Relaxed structures from a DFT study of these cases:
- a 2-atom Bi cluster on bare Ge(100), with buckled dimers (p(2×2))
- a single Bi adatom on bare Ge(100), with buckled dimers (p(2×2))
- a 3-atom Bi cluster on bare Ge(100), with buckled dimers (p(2×2))
- a 4-atom Bi cluster on bare Ge(100), with buckled dimers (p(2×2))
- a 5-atom Bi cluster on bare Ge(100), with buckled dimers (p(2×2))
- a 6-atom Bi cluster on bare Ge(100), with buckled dimers (p(2×2))

They can include metastable forms and reference structures, such as a clean host or a free molecule. Learned potentials proposed many of the starting structures, and made any amorphous part.

A slab (Bi5Ge56H16, net moment 1 μB), relaxed in rev-vdW-DF2 with the first 32 atoms held:
77
Lattice="11.3135 0 0 0 11.3135 0 0 0 28.2" pbc="T T F"
H 3.683 0.842 2.007
H 9.322 0.855 2
H 4.815 1.974 2.007
H 10.459 1.992 2
H 0.855 3.665 2
H 6.499 3.683 2.007
H 1.992 4.802 2
H 7.63 4.815 2.007
H 3.665 6.512 2
H 9.34 6.499 2.007
H 4.802 7.648 2
H 10.472 7.63 2.007
H 0.842 9.34 2.007
H 6.512 9.322 2
H 1.974 10.472 2.007
H 7.648 10.459 2
Ge 2.828 0 2.938
Ge 8.485 0 2.938
Ge 0 2.828 2.938
Ge 5.657 2.828 2.938
Ge 2.828 5.657 2.938
Ge 8.485 5.657 2.938
Ge 0 8.485 2.938
Ge 5.657 8.485 2.938
Ge 1.414 1.414 4.352
Ge 7.071 1.414 4.352
Ge 4.243 4.242 4.352
Ge 9.899 4.242 4.352
Ge 1.414 7.071 4.352
Ge 7.071 7.071 4.352
Ge 4.243 9.899 4.352
Ge 9.899 9.899 4.352
Ge 11.287 0.012 5.789
Ge 8.49 2.805 5.802
Ge 2.807 2.861 5.799
Ge 0.022 5.663 5.8
Ge 5.647 5.66 5.797
Ge 2.847 8.431 5.789
Ge 8.473 8.509 5.809
Ge 5.693 11.299 5.787
Ge 4.29 1.452 7.142
Ge 1.397 9.859 7.137
Ge 7.048 4.218 7.203
Ge 9.925 7.099 7.21
Ge 9.896 1.412 7.3
Ge 1.411 4.276 7.314
Ge 4.219 7.015 7.31
Ge 7.081 9.911 7.317
Ge 2.862 11.289 8.423
Ge 8.507 5.651 8.578
Ge 5.607 2.849 8.67
Ge 5.637 8.453 8.723
Ge 11.299 8.546 8.684
Ge 8.448 0.068 8.822
Ge 11.296 2.864 8.759
Ge 2.836 5.607 8.883
Ge 1.519 1.331 9.924
Ge 4.168 9.946 10.017
Ge 7.056 6.944 10.066
Ge 7.088 1.624 10.211
Ge 9.677 4.121 10.23
Ge 9.913 9.944 10.249
Ge 1.397 7.154 10.257
Ge 4.267 4.132 10.364
Ge 10.555 6.266 11.068
Ge 5.24 0.405 11.33
Ge 8.758 8.085 11.447
Ge 0.58 10.946 11.43
Ge 3.28 2.054 11.529
Ge 2.353 9.128 11.486
Ge 6.224 5.133 11.564
Ge 8.041 3.212 11.967
Bi 1.636 1.02 13.68
Bi 5.308 6.609 13.692
Bi 5.742 10.942 13.922
Bi 7.633 8.465 13.991
Bi 3.018 9.607 14.17

A slab (Bi5Ge56H16, net moment 1 μB), relaxed in PBEsol with the first 32 atoms held:
77
Lattice="11.3135 0 0 0 11.3135 0 0 0 28.2" pbc="T T F"
H 3.683 0.842 2.007
H 9.322 0.855 2
H 4.815 1.974 2.007
H 10.459 1.992 2
H 0.855 3.665 2
H 6.499 3.683 2.007
H 1.992 4.802 2
H 7.63 4.815 2.007
H 3.665 6.512 2
H 9.34 6.499 2.007
H 4.802 7.648 2
H 10.472 7.63 2.007
H 0.842 9.34 2.007
H 6.512 9.322 2
H 1.974 10.472 2.007
H 7.648 10.459 2
Ge 2.828 0 2.938
Ge 8.485 0 2.938
Ge 0 2.828 2.938
Ge 5.657 2.828 2.938
Ge 2.828 5.657 2.938
Ge 8.485 5.657 2.938
Ge 0 8.485 2.938
Ge 5.657 8.485 2.938
Ge 1.414 1.414 4.352
Ge 7.071 1.414 4.352
Ge 4.243 4.242 4.352
Ge 9.899 4.242 4.352
Ge 1.414 7.071 4.352
Ge 7.071 7.071 4.352
Ge 4.243 9.899 4.352
Ge 9.899 9.899 4.352
Ge 5.659 0.004 5.769
Ge 11.306 0.004 5.762
Ge 8.517 2.789 5.76
Ge 2.802 2.865 5.771
Ge 0.026 5.639 5.76
Ge 5.631 5.671 5.764
Ge 2.86 8.445 5.767
Ge 8.451 8.522 5.758
Ge 4.24 1.449 7.137
Ge 7.069 4.217 7.081
Ge 9.906 7.095 7.072
Ge 1.423 9.879 7.108
Ge 7.048 9.917 7.247
Ge 9.918 1.394 7.252
Ge 1.426 4.267 7.271
Ge 4.235 7.048 7.275
Ge 8.488 5.66 8.399
Ge 5.659 2.868 8.548
Ge 0.016 8.458 8.491
Ge 2.827 11.306 8.504
Ge 0.019 2.812 8.694
Ge 5.636 8.506 8.697
Ge 8.485 11.304 8.706
Ge 2.825 5.66 8.783
Ge 9.835 4.321 9.926
Ge 7.134 6.994 9.927
Ge 1.574 1.466 10.093
Ge 7.072 1.486 10.098
Ge 4.249 4.124 10.135
Ge 1.391 7.212 10.093
Ge 4.075 9.843 10.1
Ge 9.924 9.799 10.051
Ge 4.888 0.708 10.87
Ge 0.769 10.606 10.871
Ge 7.996 3.451 11.292
Ge 6.184 5.182 11.272
Ge 10.799 6.133 11.26
Ge 8.977 7.873 11.295
Ge 3.252 2.428 11.71
Ge 2.387 8.871 11.71
Bi 11.207 5.09 13.732
Bi 7.966 8.356 13.768
Bi 8.597 3.605 13.98
Bi 6.475 5.745 13.972
Bi 10.297 7.412 15.309

A slab (Bi5Ge56H16, net moment 1 μB), relaxed in rev-vdW-DF2 with the first 32 atoms held:
77
Lattice="11.3135 0 0 0 11.3135 0 0 0 28.2" pbc="T T F"
H 3.683 0.842 2.007
H 9.322 0.855 2
H 4.815 1.974 2.007
H 10.459 1.992 2
H 0.855 3.665 2
H 6.499 3.683 2.007
H 1.992 4.802 2
H 7.63 4.815 2.007
H 3.665 6.512 2
H 9.34 6.499 2.007
H 4.802 7.648 2
H 10.472 7.63 2.007
H 0.842 9.34 2.007
H 6.512 9.322 2
H 1.974 10.472 2.007
H 7.648 10.459 2
Ge 2.828 0 2.938
Ge 8.485 0 2.938
Ge 0 2.828 2.938
Ge 5.657 2.828 2.938
Ge 2.828 5.657 2.938
Ge 8.485 5.657 2.938
Ge 0 8.485 2.938
Ge 5.657 8.485 2.938
Ge 1.414 1.414 4.352
Ge 7.071 1.414 4.352
Ge 4.243 4.242 4.352
Ge 9.899 4.242 4.352
Ge 1.414 7.071 4.352
Ge 7.071 7.071 4.352
Ge 4.243 9.899 4.352
Ge 9.899 9.899 4.352
Ge 5.657 0.004 5.797
Ge 11.31 0.002 5.791
Ge 8.514 2.792 5.791
Ge 2.804 2.861 5.804
Ge 0.024 5.642 5.791
Ge 5.632 5.669 5.792
Ge 2.858 8.449 5.799
Ge 8.455 8.519 5.791
Ge 7.058 4.212 7.143
Ge 9.905 7.092 7.144
Ge 4.24 1.44 7.202
Ge 1.425 9.884 7.176
Ge 9.92 1.395 7.301
Ge 1.423 4.264 7.323
Ge 4.233 7.045 7.325
Ge 7.046 9.916 7.297
Ge 8.48 5.652 8.49
Ge 5.649 2.862 8.638
Ge 0.022 8.461 8.593
Ge 2.828 11.308 8.614
Ge 0.022 2.807 8.776
Ge 5.634 8.508 8.774
Ge 8.48 11.312 8.778
Ge 2.826 5.655 8.859
Ge 9.836 4.311 10.037
Ge 7.127 6.998 10.034
Ge 1.567 1.471 10.226
Ge 7.072 1.483 10.212
Ge 4.234 4.12 10.249
Ge 1.413 7.212 10.214
Ge 4.084 9.83 10.231
Ge 9.913 9.815 10.168
Ge 4.899 0.694 11.054
Ge 0.749 10.611 11.059
Ge 7.997 3.451 11.437
Ge 6.163 5.2 11.41
Ge 10.819 6.119 11.392
Ge 8.972 7.879 11.42
Ge 3.228 2.456 11.898
Ge 2.415 8.84 11.9
Bi 11.23 5.101 13.909
Bi 7.95 8.4 13.909
Bi 6.421 5.769 14.144
Bi 8.58 3.607 14.162
Bi 10.414 7.567 15.383

A slab (Bi6Ge56H16), relaxed in r2SCAN+rVV10 with the first 32 atoms held:
78
Lattice="11.3135 0 0 0 11.3135 0 0 0 28.2" pbc="T T F"
H 3.683 0.842 2.007
H 9.322 0.855 2
H 4.815 1.974 2.007
H 10.459 1.992 2
H 0.855 3.665 2
H 6.499 3.683 2.007
H 1.992 4.802 2
H 7.63 4.815 2.007
H 3.665 6.512 2
H 9.34 6.499 2.007
H 4.802 7.648 2
H 10.472 7.63 2.007
H 0.842 9.34 2.007
H 6.512 9.322 2
H 1.974 10.472 2.007
H 7.648 10.459 2
Ge 2.828 0 2.938
Ge 8.485 0 2.938
Ge 0 2.828 2.938
Ge 5.657 2.828 2.938
Ge 2.828 5.657 2.938
Ge 8.485 5.657 2.938
Ge 0 8.485 2.938
Ge 5.657 8.485 2.938
Ge 1.414 1.414 4.352
Ge 7.071 1.414 4.352
Ge 4.243 4.242 4.352
Ge 9.899 4.242 4.352
Ge 1.414 7.071 4.352
Ge 7.071 7.071 4.352
Ge 4.243 9.899 4.352
Ge 9.899 9.899 4.352
Ge 2.827 2.831 5.763
Ge 8.511 2.813 5.756
Ge 0.011 5.634 5.755
Ge 5.63 5.693 5.758
Ge 2.852 8.475 5.77
Ge 8.445 8.515 5.759
Ge 0 11.311 5.763
Ge 5.663 11.293 5.77
Ge 4.24 1.396 7.135
Ge 7.07 4.26 7.068
Ge 9.879 7.075 7.068
Ge 1.435 9.899 7.135
Ge 9.903 1.391 7.215
Ge 1.434 4.241 7.215
Ge 4.258 7.105 7.263
Ge 7.034 9.887 7.264
Ge 5.691 2.835 8.448
Ge 11.306 8.451 8.448
Ge 8.443 5.699 8.452
Ge 0.023 2.805 8.637
Ge 2.835 11.307 8.568
Ge 2.837 5.668 8.674
Ge 8.473 11.305 8.675
Ge 5.634 8.508 8.813
Ge 9.849 4.292 9.849
Ge 7.054 1.505 10.004
Ge 4.353 4.223 9.954
Ge 1.323 7.087 10.004
Ge 9.919 9.789 9.954
Ge 1.45 1.378 10.066
Ge 7.136 7.005 10.107
Ge 4.15 9.991 10.209
Ge 3.371 2.384 11.195
Ge 8.072 3.37 11.203
Ge 10.773 6.069 11.203
Ge 0.443 10.771 11.196
Ge 5.162 0.664 11.306
Ge 6.218 5.047 11.295
Ge 9.095 7.923 11.295
Ge 2.164 8.98 11.306
Bi 4.402 1.912 13.706
Bi 0.915 9.738 13.706
Bi 8.635 3.33 13.894
Bi 10.816 5.505 13.894
Bi 5.873 4.593 13.999
Bi 9.549 8.265 14

A slab (Bi6Ge56H16), relaxed in r2SCAN+rVV10 with the first 32 atoms held:
78
Lattice="11.3135 0 0 0 11.3135 0 0 0 28.2" pbc="T T F"
H 3.683 0.842 2.007
H 9.322 0.855 2
H 4.815 1.974 2.007
H 10.459 1.992 2
H 0.855 3.665 2
H 6.499 3.683 2.007
H 1.992 4.802 2
H 7.63 4.815 2.007
H 3.665 6.512 2
H 9.34 6.499 2.007
H 4.802 7.648 2
H 10.472 7.63 2.007
H 0.842 9.34 2.007
H 6.512 9.322 2
H 1.974 10.472 2.007
H 7.648 10.459 2
Ge 2.828 0 2.938
Ge 8.485 0 2.938
Ge 0 2.828 2.938
Ge 5.657 2.828 2.938
Ge 2.828 5.657 2.938
Ge 8.485 5.657 2.938
Ge 0 8.485 2.938
Ge 5.657 8.485 2.938
Ge 1.414 1.414 4.352
Ge 7.071 1.414 4.352
Ge 4.243 4.242 4.352
Ge 9.899 4.242 4.352
Ge 1.414 7.071 4.352
Ge 7.071 7.071 4.352
Ge 4.243 9.899 4.352
Ge 9.899 9.899 4.352
Ge 0.004 0.019 5.761
Ge 2.787 2.839 5.754
Ge 8.507 2.829 5.761
Ge 0.008 5.618 5.753
Ge 5.644 5.707 5.758
Ge 2.883 8.469 5.758
Ge 8.452 8.486 5.764
Ge 5.655 11.284 5.764
Ge 4.184 1.381 7.099
Ge 7.092 4.304 7.094
Ge 9.862 7.014 7.098
Ge 1.479 9.917 7.093
Ge 9.904 1.416 7.223
Ge 1.402 4.233 7.242
Ge 7.037 9.868 7.244
Ge 4.299 7.123 7.28
Ge 5.628 2.854 8.324
Ge 0.025 8.456 8.321
Ge 2.85 5.677 8.617
Ge 8.463 5.668 8.608
Ge 2.841 11.292 8.607
Ge 8.465 11.295 8.609
Ge 11.296 2.811 8.717
Ge 5.695 8.523 8.866
Ge 6.954 1.505 9.812
Ge 9.991 9.784 9.808
Ge 4.329 4.199 9.881
Ge 1.371 7.156 9.877
Ge 1.424 1.351 10.096
Ge 9.835 4.251 10.097
Ge 7.197 7.046 10.272
Ge 4.219 10.026 10.271
Ge 3.286 2.466 11.236
Ge 10.952 6.113 11.234
Ge 7.875 3.239 11.256
Ge 6.135 5.053 11.315
Ge 2.224 8.964 11.308
Ge 0.412 10.705 11.252
Ge 5.192 0.792 11.395
Ge 9.28 8.021 11.389
Bi 6.854 1.852 13.494
Bi 10.338 9.682 13.489
Bi 2.739 3.381 13.748
Bi 0.557 5.572 13.746
Bi 5.499 4.551 13.968
Bi 1.727 8.333 13.962

A slab (Bi6Ge56H16), relaxed in r2SCAN+rVV10 with the first 32 atoms held:
78
Lattice="11.3135 0 0 0 11.3135 0 0 0 28.2" pbc="T T F"
H 3.683 0.842 2.007
H 9.322 0.855 2
H 4.815 1.974 2.007
H 10.459 1.992 2
H 0.855 3.665 2
H 6.499 3.683 2.007
H 1.992 4.802 2
H 7.63 4.815 2.007
H 3.665 6.512 2
H 9.34 6.499 2.007
H 4.802 7.648 2
H 10.472 7.63 2.007
H 0.842 9.34 2.007
H 6.512 9.322 2
H 1.974 10.472 2.007
H 7.648 10.459 2
Ge 2.828 0 2.938
Ge 8.485 0 2.938
Ge 0 2.828 2.938
Ge 5.657 2.828 2.938
Ge 2.828 5.657 2.938
Ge 8.485 5.657 2.938
Ge 0 8.485 2.938
Ge 5.657 8.485 2.938
Ge 1.414 1.414 4.352
Ge 7.071 1.414 4.352
Ge 4.243 4.242 4.352
Ge 9.899 4.242 4.352
Ge 1.414 7.071 4.352
Ge 7.071 7.071 4.352
Ge 4.243 9.899 4.352
Ge 9.899 9.899 4.352
Ge 11.282 0.032 5.75
Ge 2.816 2.842 5.764
Ge 8.492 2.83 5.765
Ge 0.03 5.619 5.756
Ge 5.648 5.675 5.771
Ge 2.863 8.452 5.752
Ge 8.454 8.504 5.757
Ge 5.674 11.292 5.762
Ge 1.42 9.906 7.042
Ge 4.258 1.418 7.113
Ge 7.082 4.263 7.148
Ge 9.888 7.045 7.063
Ge 9.883 1.438 7.239
Ge 1.43 4.234 7.258
Ge 4.255 7.064 7.261
Ge 7.05 9.889 7.254
Ge 11.305 8.482 8.36
Ge 2.817 11.305 8.434
Ge 5.635 2.861 8.525
Ge 8.487 5.708 8.54
Ge 8.467 0.015 8.676
Ge 11.305 2.831 8.71
Ge 2.857 5.631 8.718
Ge 5.674 8.461 8.745
Ge 1.326 7.147 9.891
Ge 9.96 9.815 9.889
Ge 1.46 1.31 9.98
Ge 4.128 9.942 9.979
Ge 6.989 1.447 10.088
Ge 4.385 4.25 10.129
Ge 9.912 4.354 10.107
Ge 7.1 6.973 10.147
Ge 7.738 3.61 10.938
Ge 5.024 0.517 11.244
Ge 3.299 2.316 11.229
Ge 2.248 8.975 11.197
Ge 0.469 10.752 11.197
Ge 10.842 6.31 11.319
Ge 9.03 8.047 11.289
Ge 6.046 5.296 11.716
Bi 10.862 0.018 13.656
Bi 4.128 1.367 13.711
Bi 2.833 8.06 13.661
Bi 0.204 6.573 14.004
Bi 9.371 8.705 13.981
Bi 2.156 10.672 14.988

A slab (Bi6Ge56H16), relaxed in PBEsol with the first 32 atoms held:
78
Lattice="11.3135 0 0 0 11.3135 0 0 0 28.2" pbc="T T F"
H 3.683 0.842 2.007
H 9.322 0.855 2
H 4.815 1.974 2.007
H 10.459 1.992 2
H 0.855 3.665 2
H 6.499 3.683 2.007
H 1.992 4.802 2
H 7.63 4.815 2.007
H 3.665 6.512 2
H 9.34 6.499 2.007
H 4.802 7.648 2
H 10.472 7.63 2.007
H 0.842 9.34 2.007
H 6.512 9.322 2
H 1.974 10.472 2.007
H 7.648 10.459 2
Ge 2.828 0 2.938
Ge 8.485 0 2.938
Ge 0 2.828 2.938
Ge 5.657 2.828 2.938
Ge 2.828 5.657 2.938
Ge 8.485 5.657 2.938
Ge 0 8.485 2.938
Ge 5.657 8.485 2.938
Ge 1.414 1.414 4.352
Ge 7.071 1.414 4.352
Ge 4.243 4.242 4.352
Ge 9.899 4.242 4.352
Ge 1.414 7.071 4.352
Ge 7.071 7.071 4.352
Ge 4.243 9.899 4.352
Ge 9.899 9.899 4.352
Ge 0.004 0.018 5.766
Ge 2.786 2.838 5.76
Ge 8.505 2.83 5.766
Ge 0.004 5.619 5.76
Ge 5.642 5.709 5.762
Ge 2.884 8.468 5.763
Ge 8.452 8.484 5.77
Ge 5.651 11.285 5.77
Ge 4.164 1.365 7.115
Ge 7.086 4.302 7.104
Ge 9.845 6.998 7.115
Ge 1.474 9.912 7.103
Ge 9.899 1.411 7.227
Ge 1.393 4.226 7.25
Ge 7.024 9.857 7.247
Ge 4.298 7.124 7.289
Ge 5.617 2.846 8.328
Ge 0.016 8.447 8.329
Ge 2.843 5.673 8.618
Ge 8.445 5.658 8.643
Ge 2.826 11.278 8.641
Ge 8.456 11.285 8.608
Ge 11.287 2.803 8.729
Ge 5.691 8.519 8.885
Ge 6.953 1.498 9.816
Ge 9.979 9.78 9.817
Ge 4.321 4.197 9.889
Ge 1.37 7.152 9.889
Ge 1.407 1.347 10.124
Ge 9.829 4.236 10.123
Ge 7.19 7.047 10.306
Ge 4.216 10.019 10.301
Ge 3.273 2.469 11.256
Ge 7.86 3.229 11.276
Ge 6.124 5.043 11.334
Ge 10.956 6.102 11.253
Ge 2.214 8.954 11.334
Ge 0.4 10.688 11.274
Ge 5.18 0.802 11.398
Ge 9.286 8.008 11.403
Bi 6.824 1.839 13.5
Bi 10.326 9.656 13.5
Bi 2.734 3.387 13.77
Bi 0.556 5.567 13.77
Bi 5.494 4.525 13.985
Bi 1.699 8.325 13.984

A slab (Bi6Ge56H16), relaxed in rev-vdW-DF2 with the first 32 atoms held:
78
Lattice="11.3135 0 0 0 11.3135 0 0 0 28.2" pbc="T T F"
H 3.683 0.842 2.007
H 9.322 0.855 2
H 4.815 1.974 2.007
H 10.459 1.992 2
H 0.855 3.665 2
H 6.499 3.683 2.007
H 1.992 4.802 2
H 7.63 4.815 2.007
H 3.665 6.512 2
H 9.34 6.499 2.007
H 4.802 7.648 2
H 10.472 7.63 2.007
H 0.842 9.34 2.007
H 6.512 9.322 2
H 1.974 10.472 2.007
H 7.648 10.459 2
Ge 2.828 0 2.938
Ge 8.485 0 2.938
Ge 0 2.828 2.938
Ge 5.657 2.828 2.938
Ge 2.828 5.657 2.938
Ge 8.485 5.657 2.938
Ge 0 8.485 2.938
Ge 5.657 8.485 2.938
Ge 1.414 1.414 4.352
Ge 7.071 1.414 4.352
Ge 4.243 4.242 4.352
Ge 9.899 4.242 4.352
Ge 1.414 7.071 4.352
Ge 7.071 7.071 4.352
Ge 4.243 9.899 4.352
Ge 9.899 9.899 4.352
Ge 0.007 0.016 5.794
Ge 2.791 2.836 5.79
Ge 8.504 2.833 5.797
Ge 0.005 5.621 5.787
Ge 5.646 5.706 5.791
Ge 2.88 8.471 5.793
Ge 8.455 8.484 5.8
Ge 5.653 11.286 5.798
Ge 4.183 1.377 7.175
Ge 7.092 4.31 7.169
Ge 9.861 7.01 7.174
Ge 1.482 9.921 7.168
Ge 9.905 1.415 7.277
Ge 1.404 4.236 7.299
Ge 4.303 7.127 7.338
Ge 7.033 9.865 7.3
Ge 5.629 2.854 8.432
Ge 0.025 8.457 8.431
Ge 2.852 5.681 8.702
Ge 8.458 5.673 8.727
Ge 2.844 11.287 8.726
Ge 8.463 11.293 8.69
Ge 11.298 2.813 8.797
Ge 5.695 8.525 8.958
Ge 6.963 1.496 9.94
Ge 9.982 9.793 9.938
Ge 4.325 4.211 10.012
Ge 1.381 7.154 10.011
Ge 1.417 1.366 10.227
Ge 9.848 4.241 10.227
Ge 7.185 7.062 10.418
Ge 4.23 10.013 10.417
Ge 3.279 2.481 11.407
Ge 7.888 3.226 11.418
Ge 10.964 6.104 11.403
Ge 0.395 10.723 11.419
Ge 6.128 5.058 11.49
Ge 2.222 8.959 11.487
Ge 5.205 0.787 11.564
Ge 9.275 8.037 11.561
Bi 6.889 1.83 13.686
Bi 10.307 9.714 13.686
Bi 2.729 3.37 13.952
Bi 0.527 5.57 13.961
Bi 5.515 4.539 14.179
Bi 1.71 8.352 14.174

A slab (Bi6Ge56H16), relaxed in PBEsol with the first 32 atoms held:
78
Lattice="11.3135 0 0 0 11.3135 0 0 0 28.2" pbc="T T F"
H 3.683 0.842 2.007
H 9.322 0.855 2
H 4.815 1.974 2.007
H 10.459 1.992 2
H 0.855 3.665 2
H 6.499 3.683 2.007
H 1.992 4.802 2
H 7.63 4.815 2.007
H 3.665 6.512 2
H 9.34 6.499 2.007
H 4.802 7.648 2
H 10.472 7.63 2.007
H 0.842 9.34 2.007
H 6.512 9.322 2
H 1.974 10.472 2.007
H 7.648 10.459 2
Ge 2.828 0 2.938
Ge 8.485 0 2.938
Ge 0 2.828 2.938
Ge 5.657 2.828 2.938
Ge 2.828 5.657 2.938
Ge 8.485 5.657 2.938
Ge 0 8.485 2.938
Ge 5.657 8.485 2.938
Ge 1.414 1.414 4.352
Ge 7.071 1.414 4.352
Ge 4.243 4.242 4.352
Ge 9.899 4.242 4.352
Ge 1.414 7.071 4.352
Ge 7.071 7.071 4.352
Ge 4.243 9.899 4.352
Ge 9.899 9.899 4.352
Ge 11.28 0.034 5.752
Ge 2.818 2.838 5.767
Ge 8.488 2.835 5.77
Ge 0.032 5.619 5.76
Ge 5.65 5.673 5.773
Ge 2.863 8.452 5.756
Ge 8.454 8.504 5.76
Ge 5.672 11.294 5.767
Ge 1.42 9.909 7.048
Ge 4.261 1.422 7.127
Ge 9.886 7.043 7.07
Ge 9.88 1.439 7.239
Ge 7.08 4.267 7.167
Ge 1.429 4.23 7.261
Ge 4.256 7.061 7.262
Ge 7.049 9.888 7.258
Ge 11.302 8.487 8.369
Ge 2.814 11.308 8.448
Ge 5.639 2.857 8.552
Ge 8.495 5.71 8.562
Ge 8.465 0.017 8.678
Ge 11.301 2.83 8.713
Ge 2.863 5.623 8.72
Ge 5.68 8.452 8.748
Ge 1.333 7.145 9.889
Ge 9.949 9.814 9.904
Ge 1.451 1.314 9.993
Ge 4.128 9.927 9.98
Ge 7 1.447 10.103
Ge 4.391 4.26 10.147
Ge 9.92 4.353 10.122
Ge 7.095 6.965 10.167
Ge 7.732 3.627 10.935
Ge 5.007 0.524 11.218
Ge 3.293 2.323 11.241
Ge 2.246 8.971 11.21
Ge 0.467 10.747 11.209
Ge 10.846 6.32 11.319
Ge 9.026 8.044 11.314
Ge 6.042 5.298 11.742
Bi 4.122 1.329 13.708
Bi 2.835 8.044 13.668
Bi 10.884 11.301 13.687
Bi 0.216 6.569 14.003
Bi 9.401 8.688 14.005
Bi 2.172 10.643 14.999

A slab (Bi6Ge56H16), relaxed in rev-vdW-DF2 with the first 32 atoms held:
78
Lattice="11.3135 0 0 0 11.3135 0 0 0 28.2" pbc="T T F"
H 3.683 0.842 2.007
H 9.322 0.855 2
H 4.815 1.974 2.007
H 10.459 1.992 2
H 0.855 3.665 2
H 6.499 3.683 2.007
H 1.992 4.802 2
H 7.63 4.815 2.007
H 3.665 6.512 2
H 9.34 6.499 2.007
H 4.802 7.648 2
H 10.472 7.63 2.007
H 0.842 9.34 2.007
H 6.512 9.322 2
H 1.974 10.472 2.007
H 7.648 10.459 2
Ge 2.828 0 2.938
Ge 8.485 0 2.938
Ge 0 2.828 2.938
Ge 5.657 2.828 2.938
Ge 2.828 5.657 2.938
Ge 8.485 5.657 2.938
Ge 0 8.485 2.938
Ge 5.657 8.485 2.938
Ge 1.414 1.414 4.352
Ge 7.071 1.414 4.352
Ge 4.243 4.242 4.352
Ge 9.899 4.242 4.352
Ge 1.414 7.071 4.352
Ge 7.071 7.071 4.352
Ge 4.243 9.899 4.352
Ge 9.899 9.899 4.352
Ge 11.284 0.03 5.783
Ge 2.821 2.837 5.798
Ge 8.488 2.835 5.797
Ge 0.028 5.621 5.792
Ge 5.651 5.672 5.804
Ge 2.861 8.454 5.786
Ge 8.458 8.5 5.792
Ge 5.67 11.297 5.797
Ge 9.883 7.04 7.142
Ge 1.421 9.908 7.115
Ge 4.264 1.424 7.194
Ge 7.079 4.26 7.223
Ge 9.881 1.439 7.29
Ge 1.431 4.233 7.315
Ge 4.254 7.064 7.317
Ge 7.049 9.889 7.309
Ge 11.303 8.484 8.469
Ge 2.816 11.309 8.543
Ge 5.645 2.859 8.65
Ge 8.487 5.697 8.658
Ge 8.464 0.019 8.756
Ge 11.303 2.829 8.791
Ge 2.864 5.624 8.804
Ge 5.679 8.456 8.828
Ge 1.332 7.135 10.016
Ge 9.944 9.82 10.02
Ge 1.452 1.321 10.113
Ge 4.133 9.928 10.103
Ge 7.01 1.437 10.235
Ge 9.923 4.336 10.244
Ge 4.394 4.275 10.269
Ge 7.078 6.966 10.281
Ge 7.738 3.615 11.122
Ge 5.016 0.517 11.391
Ge 3.277 2.351 11.405
Ge 2.253 8.963 11.362
Ge 0.455 10.761 11.363
Ge 10.845 6.306 11.476
Ge 9.007 8.055 11.453
Ge 6.016 5.333 11.927
Bi 10.853 0.037 13.855
Bi 4.149 1.371 13.902
Bi 2.862 8.046 13.85
Bi 0.21 6.552 14.192
Bi 9.356 8.699 14.177
Bi 2.165 10.67 15.197
